Computed values

| Crystal | Symmetry | System | Functional | Remark | Result |
|---|---|---|---|---|---|
| bare Mo(110) slab | - | reaction [C2H5O]* + Ru(tmm)(CO)3 → [C2H5O]Ru(tmm)(CO)2* + CO (Ru(tmm)(CO)3 = tricarbonyl(trimethylenemethane)ruthenium) at a full inhibitor layer of ethanol (bound by EtOH → C2H5O* + ½ H2; 5.9 per nm²), less one molecule per cell,, supercell area of 1.54 nm² | rev-vdW-DF2//r²SCAN+rVV10 | not checked against measurements; the reference layer relaxed to a lower form | net reaction energy with reactants and products at infinite separation -0.25 eV |
| monoclinic As2Se3 | C2/m | Se-site Ge (Ge(Se)), 4i Wyckoff site, 3 As neighbours, mean distance 2.64 Å, chemical potentials set to the elemental phases | rev-vdW-DF2 with HSE06 band edges | a lower state may be missing; not checked against measurements | defect formation energy at mid-gap 1.38 eV; lowest-formation-energy charge state at midgap -2 e |
| Co(0001) (clean surface) | - | surface Co atom (bonded to 9 Co, and to N and 3 Si of the adsorbate; level with the adsorbate-free surface's top heavy atom) beside reacted trisilylamine (split into H8NSi3 (on Co) and H (on Co)), surface concentration Γ = 1.19 nm⁻² | PBEsol ΔSCF on r²SCAN+rVV10 geometries | its lab check passed, but had no case like this; its calibration, in a metal, may not carry over; other products may be lower; about the mean of a spin-split line | binding energy Eb of the cobalt 2p3/2 level with respect to the Fermi energy after calibration to one experimental line 778.33 eV |
| HfZrO4 | Pc | Ge migration by the interstitial mechanism, an ordered alloy, path: the lowest for long-range travel along one line, charge +4 | HSE06 hybrid DFT | a rival form or path lies close; not checked against measurements | lowest eigenvalue of the saddle-point elastic dipole tensor relative to the orientation-averaged ground state (positive for lattice expansion) -14.1 eV; ΔP2 (ΔP1 ≤ ΔP2 ≤ ΔP3), principal values of the saddle-point elastic dipole minus the orientation-averaged ground-state dipole, positive = expansive -7.2 eV; maximum eigenvalue of the elastic dipole difference P_saddle − ⟨Pgs⟩, with ⟨ ⟩ the average over orientations (positive = expansive) 9.7 eV |
| the gas-phase dissociative ionization e⁻ + 4-MeC6H4NH2 → C7H7⁺ (SMILES Cc1cc[c]cc1) + NH2 + 2 e⁻ | - | parent molecule: 4-methylaniline | r²SCAN-D4//ωB97X-D3(BJ) | - | thermochemical threshold Eth(0 K) 12.27 eV |
| CHOH adsorbate on IrSi(011) with Si termination, indexed with axes b < a < c | - | - | rev-vdW-DF2 | - | minimum adsorbate–surface C–Ir distance 2.07 Å; d(C–H) in the adsorbate 1.10 Å; d(C–O) in the adsorbate 1.36 Å; d(O–H) in the adsorbate 0.98 Å |
| rutile TiO2 supercell (8 formula units) containing 1 oxygen vacancy and 2 Sc substituting for Ti | - | lowest-energy configuration found, (110) film under +2% biaxial strain, space group Cm, ideal rutile axes with a ≤ b | DFT (PBEsol) | the same calculation in r2SCAN+rVV10 missed its lab check; functionals disagree on whether it's polar; for one orientation of the dopants; the cell is polar, so this may be a frozen ferroelectric's response; r2SCAN+rVV10 missed a lab check of how strain shifts anatase's soft mode; undoped rutile TiO2 comes out much too soft | polar soft-mode frequency ωSM along a 103 cm^-1; b-axis soft-mode frequency 103 cm^-1; frequency of the c-polarised soft phonon 196 cm^-1; soft-mode share of the a-axis lattice permittivity 0.71; fractional soft-mode contribution to ε_ion along b 0.78; fractional soft-mode contribution to ε_ion along c 0.28 |
| near-interface trivalent silicon (two N back bonds, one O back bond), Si4O5N2 on Si(001) | - | in the amorphous Si4O5N2, 4.1 Å away from interface 1 | HSE06 hybrid DFT | one site in one model; one charge is only metastable; this method missed its lab check | thermodynamic charge-state transition energy (0/-1) measured from the valence band top of amorphous Si4O5N2 3.67 eV; conduction band minimum of amorphous Si4O5N2 minus the (0/-1) charge transition level 2.33 eV |
| an isolated pair of neutral Ni and Au atoms | - | lowest electronic state found, positive if the Au end is positive | scalar-relativistic r²SCAN | - | dipole moment at R = 1.4 Å 0.00 D; dipole moment at R = 1.5 Å -0.52 D; dipole moment at R = 1.6 Å -0.71 D; dipole moment at R = 1.8 Å -1.09 D; dipole moment at R = 2 Å -1.42 D; dipole moment at R = 2.2 Å -1.63 D |
| (100) surface of Si0.5Ge0.5 in the 2×1 reconstruction with one H at each end of every dimer | - | etch step (*GeH)(*Si)2SiF + HF(g) → (*Si)2SiF2 + *GeH2 (HF breaking the Si-Ge dimer bond), initial d(Si–F) = 1.62 Å, d(Si–Si) = 2.35 and 2.36 Å, d(Si–Ge) = 2.46 Å at the reacting Si, 2.46 Å bond cleaved, 1.22 nm² supercell | transition-state theory on r²SCAN+rVV10 | this method missed its lab check on barriers; one random arrangement of the alloy | log₁₀[r(1 Torr, 25 °C)/s⁻¹] for reaction from the gas phase (r per free site) -12.8; log₁₀[r(1 Torr, 250 °C)/s⁻¹] for reaction from the gas phase (r per free site) -5.9; log₁₀[r(1 Torr, 600 °C)/s⁻¹] for reaction from the gas phase (r per free site) -2.1; log10 of the rate constant in s⁻¹ for reaction from the adsorbed state at 25 °C -9.2; log10 of the rate constant in s⁻¹ for reaction from the adsorbed state at 250 °C 0.2; log10 of the rate constant in s⁻¹ for reaction from the adsorbed state at 600 °C 5.2 |
| a-SiO2 | - | one Cl2 molecule, site of lowest insertion energy in one supercell, nearest atom of the unperturbed glass 3.09 Å from its center, tightest contact Cl–O 3.11 Å | r²SCAN+rVV10 | not checked against measurements; a learned potential made the glass | solution energy E_sol (gas-phase reference, negative = bound) -0.63 eV; ZPE term in the dissolution energy 0.02 eV |
| H–Si(100)(2×1) with one Si–H bond per dimer atom | - | reacted CF3COOH (inserted into a surface Si-Si bond), surface concentration Γ = 0.85 nm⁻² | r²SCAN on r²SCAN+rVV10 geometries | other products may be lower | adsorption-induced vacuum level shift ΔE_vac (relative to the surface without adsorbate) 0.13 eV |
| monoclinic ZrO2 | - | Zr-site Mo (Mo(Zr)), total magnetic moment 1 μB for q = +1 and 2 μB for q = 0 | r2SCAN meta-GGA | such energies were too low in their lab check | vertical emission energy for radiative electron capture at charge state +1 1.11 eV; vertical photoionization energy for electron emission from charge state 0 2.92 eV |
| trimethylchlorosilane (TMCS) adsorbed on clean Rh(111) | - | non-dissociative adsorption, θ = 1.01 nm⁻² | r²SCAN+rVV10 | this method missed its lab check; at best metastable, as a reacted form is lower in r2SCAN+rVV10 | electronic adsorption energy ΔE_ads, exothermic negative -0.89 eV |
| tetragonal (P42/nmc) ZrO2 with Y on 12.5% of the cation sites, Ce on 6.25% of the cation sites and compensating vacancies on 3.12% of the O sites | - | stress-free, one quasi-random Zr26Y4Ce2O62 cell | r²SCAN+rVV10 | not checked against measurements; the tetragonal cell is distorted, and is tetragonal only on average | B_VRH 188 GPa; GH 73 GPa |
| the bcc Mo(110) / D022 Al3V(112) junction | - | listed from the bottom up, matched at 11:3 surface cells, strained by up to 0.7%, each crystal's close-packed rows turned from the last one's by 18° | PBEsol + Landauer transport | the same calculation in r2SCAN missed its lab check on sharp joins of pure metals; an idealized interface; sensitive to the cell, as the crystal has few channels; its magnetic state is unsure | AR_↑ 18.0 fΩ m²; specific resistance, ↓ spin channel only 18.1 fΩ m² |
| elementary step *BH → *B + *H on Ni(111) | - | - | harmonic transition-state theory on rev-vdW-DF2 | this method missed its lab check on barriers | log10 of the rate constant of the forward reaction in s⁻¹ at 200 °C 5.9; log10 of the rate constant of the forward reaction in s⁻¹ at 300 °C 7.3; log10 of the rate constant of the forward reaction in s⁻¹ at 400 °C 8.2; log10 of the reverse rate constant in s⁻¹ at 300 °C, per site at unit coverages 10.4 |
| gaseous CoH⁻ | - | quartet, anion of: cobalt monohydride | B2GP-PLYP-D3(BJ)//ωB97X-D3(BJ) | the doublet is spin-contaminated, so the true gap may differ much; a ground state's spin is unsure | ΔE_elec (doublet − quartet) -0.23 eV |
| Cl_O in a-InGaZnO4 | - | EF = EC, μ = ½E(Cl2) and ½E(O2), site with original d(O–Ga) = 1.86 Å, d(O–Zn) = 1.97 Å, d(O–In) = 2.21 Å | HSE06 (relaxed in HSE06) | a learned potential made the glass; not checked against measurements; one site in one model; includes a lasting rearrangement of the glass | energy of formation for charge state -1 3.52 eV |
| reaction Ti(N(CH3)2)3Cp(g) + 2 [Al(N(CH3)2)3]2(g) → Al3Ti(s) + AlCp(g) + 15 CH3NCH2(g) + 15/2 H2(g) | - | - | RPBE//rev-vdW-DF2 | this method missed its lab check, putting depositions too far uphill | ΔE_rxn (electronic) 19.50 eV; reaction free energy at 200 °C with each gas at 1 bar 1.50 eV; reaction free energy at 300 °C with each gas at 1 bar -1.66 eV; reaction free energy at 400 °C with each gas at 1 bar -4.82 eV |
| dissociation of adsorbed SiClCH2CHCH2 into adsorbed SiCH2CHCH2 and Cl on the Ni/Si-terminated NiSi(111) surface | - | - | harmonic transition-state theory on optB88-vdW//rev-vdW-DF2 | the same calculation in rev-vdW-DF2 missed its lab check on barriers; the surface itself rearranges | log10 of the rate constant of the forward reaction in s⁻¹ at 200 °C 9.8; log10 of the rate constant of the forward reaction in s⁻¹ at 300 °C 10.4; log10 of the rate constant of the forward reaction in s⁻¹ at 400 °C 10.7 |
| O-deficient orthorhombic Pca2_1 ZrO2 with uncompensated vacancies on 1.56% of the O sites | - | film orientation: (111), biaxial strain: 0%, cell: Zr32O63 | r²SCAN+rVV10 | not checked against measurements | tr(ε^S)/3 (static, relative) 25.0; out-of-plane static relative permittivity of the film, strain-clamped 25.2; tr(ε∞)/3 5.28; static dielectric constant for E ∥ a (long axis), clamped cell 21.6; κ along b (static, fixed strain) 26.8; clamped static relative permittivity along the polar axis c 26.7 |
| Si–N bond rupture upon HCl attack on the silicon nitride model compound SiF3-NHSiH3 in aqueous media | - | microsolvated by 3 additional H2O, c(preassociated etchant) = 1 mol/L, competing associative path, not the lowest path found | LC-ωPBE-D3(BJ)/SMD//B3LYP-D4 | this method missed its lab check; ωB97M-V's Si-N barriers are far below those from measured etch rates | overall free-energy barrier ΔG‡ (25 °C, largest climb from the reactants or any earlier minimum) 67.2 kJ mol⁻¹ |
| the reaction Al(acac)(CH3)* → Al(CH3)* + acac* on Al/Sc-terminated Al3Sc(111) | - | acac: acetylacetonate | harmonic transition-state theory on r²SCAN+rVV10//rev-vdW-DF2 | the same calculation in rev-vdW-DF2 missed its lab check on barriers; DFT didn't follow the whole path | log10 of the rate constant of the forward reaction in s⁻¹ at 200 °C 7.3; log10 of the rate constant of the forward reaction in s⁻¹ at 300 °C 8.2; log10 of the rate constant of the forward reaction in s⁻¹ at 400 °C 8.8; log10 of the reverse rate constant in s⁻¹ at 300 °C, per site at unit coverages 7.7 |
| a-Ga-Zn-O (cation ratio Ga:Zn = 1:2) | - | O atom (neighbours Ga at 1.83 Å (which has 4 O), Ga at 1.94 Å (5 O), Zn at 2.05 Å (5 O); H at 2.29 Å; 2.29 Å from the defect) at interstitial H (charge 0; as H on metal; nearest metals Zn at 1.7 Å, Ga at 1.9 Å, Ga at 2.7 Å, Zn at 2.9 Å and Ga at 2.9 Å) | HSE06 on r²SCAN geometries | a learned potential made the glass; the structure isn't a minimum in HSE06; this form is never the stable one in HSE06 | s-projected atomic spin population (PAW sphere) 0.004 electrons; p-projected spin density integrated over the atomic PAW sphere 0.104 electrons |
| the gas-phase dissociative ionization e⁻ + Ti(GeH3)Cl3 → TiCl3⁺ + GeH3 + 2 e⁻ | - | - | PBE0-D3(BJ)//ωB97X-D3(BJ) | not checked against measurements | thermochemical threshold Eth(0 K) 10.56 eV |
| CuAl2 | I4/mcm | Au migration by the vacancy mechanism, on Al's site, paired with a vacancy of Al | PBEsol on r²SCAN geometries | the same calculation in r2SCAN missed its lab check; an upper bound | activation energy for diffusion with a frozen-in vacancy concentration 0.37 eV |
| amorphous In2O3 | - | In atom (bonded to 5 O; 3.85 Å from the defect) at an O vacancy (charge 0; the missing O was bonded to 3 In; nearest metals In at 1.5 Å, In at 2.0 Å, In at 2.3 Å, In at 3.4 Å and In at 3.6 Å) | r2SCAN meta-GGA | such values missed their lab check, which had only other elements; a learned potential made the glass; it may ionize in a larger cell | ¹¹⁵In NQCC (C_Q) -265 MHz; asymmetry parameter of the nuclear quadrupole interaction 0.27 |
| dissociation of adsorbed SiH4 into adsorbed SiH3 and H on Si-precovered Ir(111) (7.8 Si atoms per nm²) | - | A = 1.03 nm² | rev-vdW-DF2 | not checked against measurements | reaction energy for separately adsorbed reactants and products -0.98 eV |
| AlCl3 adsorption complex on OH-covered amorphous HfO2, with 6.7 OH groups/nm² | - | non-dissociative adsorption, θ = 0.84 nm⁻² | HSE06-D3//r²SCAN+rVV10 | not checked against measurements; one small patch, and a learned potential made the glass; counts from the monomer, though the vapour can be largely dimers; a bond of the surface opens | electronic adsorption energy ΔE_ads, exothermic negative -3.13 eV |
| amorphous In-Ga-Zn-O (In:Ga:Zn = 4:2:3) | - | O atom (bonded to 2 In and 2 Zn; 3.02 Å from the defect) at an O vacancy (charge 0; the missing O was bonded to 4 In; nearest metals In at 2.2 Å, In at 2.2 Å, In at 2.4 Å, In at 2.4 Å and In at 3.1 Å) | LAK on r²SCAN geometries | such values missed their lab check; a learned potential made the glass | ¹⁷O NMR quadrupolar coupling parameter C_Q 3.94 MHz |
| CH3C(CH2)CH3(ads) on Cu(111) | - | - | optB88-vdW//rev-vdW-DF2 | the same calculation in rev-vdW-DF2 missed its lab check on binding energies | harmonic free energy of adsorption at 10 Pa and 200 °C 0.56 eV; harmonic free energy of adsorption at 10 Pa and 300 °C 0.79 eV; harmonic free energy of adsorption at 10 Pa and 400 °C 1.02 eV |